Simulation summary

r²SCAN gives an O atom (neighbours Ga at 1.84 Å (which has 4 O), Zn at 1.88 Å (3 O), In at 2.12 Å (5 O); 2.65 Å from the defect) at interstitial H (charge 0; as H on metal; nearest metals Zn at 1.6 Å, Ga at 3.5 Å, Ga at 4.1 Å, Ga at 4.2 Å and In at 4.4 Å) in low-density non-crystalline InGaZnO4 (mass density 4.75 g/cm³) (remark: a learned potential made the glass; this form is never the stable one in HSE06) a s-projected atomic spin population (PAW sphere) of 0.005 electrons and a l = 1 projected spin population in the atom's PAW augmentation sphere of 0.151 electrons. transition-state theory on ωB97M-V//r²SCAN+rVV10 predicts that the reaction O-H* + Ru(tmm)(CO)3 → O-Ru(CO)3(tmm·H)* (Ru(tmm)(CO)3 = tricarbonyl(trimethylenemethane)ruthenium) at a full inhibitor layer of pivalic acid (bound by tBuCOOH + OH* → C5H9O2* + H2O; 0.7 per nm²) on methylated amorphous SiO2 with 2.8 Si-CH3/nm² and 1.4 OH/nm² (model of SiOCH) (in-plane cell area 1.45 nm², pressure of the gas 10 Pa) (remark: not checked against measurements; one patch of a glass that a learned potential made; the product can fall back, so it assumes a further step that takes 1 s; the slab may have a lower form; with estimated vibrations) has a log10 of the net rate per site in s⁻¹ at 150 °C, for this reaction in the absence of competing ones of -14.0, a log10 of the net rate per site in s⁻¹ at 250 °C, for this reaction in the absence of competing ones of -12.6 and a log10 of the net rate per site in s⁻¹ at 350 °C, for this reaction in the absence of competing ones of -12.8.